surface dissociation step Ti(NH3)F* + * → Ti(NH3)* + F* on N/Ti-terminated TiN(100) / rev-vdW-DF2 / breaking Ti-F bond distance at the TS 2.66 angstrom / magnitude of the TS imaginary frequency with the slab atoms held fixed 82 cm^-1 / q_Bader(ads) at the TS 0.31 e / zero-point energy contribution to the forward activation barrier 0.00 eV
loss of one H atom from adsorbed SiH2N(CH3)2 to the surface, forming SiHN(CH3)2* and H*, on Si-terminated Mo5Si3(110) / rev-vdW-DF2 (remark: not checked against measurements) / energy change of the surface reaction, each species adsorbed on its own -0.18 eV
missing O atom near the interface of amorphous HfO2 with amorphous InGaZn4O7, d = 1.0 Å from interface 1 into a-HfO2, first shell 2 Hf / 1 Zn / HISS (remark: one site in one model; one charge is only metastable; the defect moves or rebonds away from this site; not converged with the cell's size; a charge may be bound only by the small cell; a lower structure may be missing; the same calculation in HSE06 missed its lab check) / +2/+1 CTL referenced to the VBM of amorphous InGaZn4O7 5.98 eV
amorphous Al2O3 with 7.2 OH per nm², inhibitor layer of 1,3-dimethylimidazol-2-ylidene (bound by IMe → IMe*), 1.11 nm² cell / optB88-vdW//r²SCAN+rVV10 (remark: r2SCAN+rVV10 missed its lab check on layers' densities and losses; one more molecule would fit; one patch of a glass that a learned potential made; the slab has a lower form) / saturation coverage, until sites run out or further molecules gain over 0.5 eV less than the first 0.9 molecules per nm²